First-principles data

As2O2Te (I4/mmm, tetragonal)
functional: PBEsol
volume: 15.5 Å³ per atom

Sc2H2ClBr3 (P3m1, trigonal)
functional: PET-MAD-S 1.6+D3(BJ) (machine-learned potential)
volume: 18.5 Å³ per atom

Hf2Sn (I4/mmm), +3% biaxial strain in the (001) plane
functional: HSE06
mean Fermi velocity: 4.290 10⁵ m/s
energy relative to the unstrained cell: 26.17 meV/atom
mean in-plane stress, positive in tension: 6.253 GPa

MnB2GeO6 (R-3, rhombohedral), FM ordering
functional: PBEsol
net moment: 0.50 μB per atom

Ni2AuAgSb4 (nickel gold silver antimonide) (P2/m, monoclinic)
functional: WC
density of states within about 0.2 eV of the Fermi level: 0.382 states/eV per atom

K2MgBr2Cl2 (I4/mmm, tetragonal)
functional: LDA
theoretical smallest direct gap: 4.577 eV

Na2UF6 (sodium uranium fluoride) (P321, trigonal)
functional: GAM
energy of formation: -3.35 eV per atom

Ti2HfMoC4 (titanium hafnium molybdenum carbide) (C2/m, monoclinic)
functional: PET-OMat-S (machine-learned potential)
volume: 10.7 Å³ per atom

Ba2TiSnO6 (barium titanium tin oxide) (P4/mmm, tetragonal), ordered, space group P4/mmm, 67% unlike pairs
functional: HSE06
density: 6.711 g/cm³
mean distance to the nearest neighbour: 2.166 Å

Ba-Pt-Au-Sn compound Ba2Pt3AuSn4 (P-4m2, tetragonal)
functional: LDA
energy of formation: -0.76 eV per atom

Ti-Nb-Mo compound Ti4NbMo5 (P4/mmm, tetragonal)
functional: r2SCAN-L
theoretical band gap: 0.00 eV

ordered In2.5Al0.5N2Sb (P3m1, trigonal)
functional: LDA
theoretical band gap: 0.00 eV

RuAlC (ruthenium aluminum carbide) (P2_1/m, monoclinic)
functional: r2SCAN
volume: 12.2 Å³ per atom

MnFe2SiGe (Pmm2, orthorhombic)
functional: PET-OMat-S (machine-learned potential)
energy relative to the P2/m order: -0.581 meV/atom

ordered Ga0.5Al0.5P (Cm, monoclinic)
functional: LDA
remark: doubtful: it includes the strain energy of another functional's geometry
energy of formation: -0.52 eV per atom

MnCo2Al (Fm-3m)
functional: PET-OMat-S (machine-learned potential)
volume: 11.5 Å³ per atom

FeNb2S6 (iron niobium sulfide) (Cm, monoclinic), +1.6% uniaxial deformation along [010], cell otherwise fixed
functional: vdW-DF-C09
theoretical band gap: 1.12 eV

Na2TlPS4 (I-42m, tetragonal)
functional: SevenNet-l3i5 (machine-learned potential)
remark: doubtful: the cell is unstable against strain in DFT
elastic constant C44: 6.82 GPa
Poisson's ratio (Hill average): 0.403
longitudinal speed of sound in a polycrystal: 2.980 km/s
transverse speed of sound in a polycrystal: 1.203 km/s
elastic Debye temperature: 137.4 K

BaMgLa2O5 (barium magnesium lanthanum oxide) (Immm, orthorhombic)
functional: r2SCAN
volume: 15.5 Å³ per atom

MnAgCuAl (F-43m)
functional: MACE-MPA-0 (machine-learned potential)
shear modulus (Hill average): 30.43 GPa
Young's modulus (Hill average): 83.58 GPa
elastic constant C11: 120.5 GPa
elastic constant C12: 104.6 GPa
elastic constant C44: 68.03 GPa
Poisson's ratio (Hill average): 0.373

Hf4CrC2N3 (I4mm)
functional: PBEsol
remark: not the ground state
net moment: 0.21 μB per atom

FePdPtAu5 (Pmm2)
functional: EAM (force field)
remark: not the ground state; without LO-TO splitting
top optical phonon: 182 cm⁻¹

ZnInGeAs3 (Cm), +1.5% biaxial strain in the (001) plane
functional: HSE06
remark: doubtful
theoretical smallest direct gap: 0.233 eV

PbSnZnSe3 (lead tin zinc selenide) (I4mm, tetragonal)
functional: r2SCAN
lattice constant a: 4.249 Å
lattice constant c: 17.45 Å
density: 6.622 g/cm³
mean distance to the nearest neighbour: 2.593 Å
shortest distance from Zn to its first shell of neighbours: 2.444 Å
longest distance from Zn to its first shell of neighbours: 2.475 Å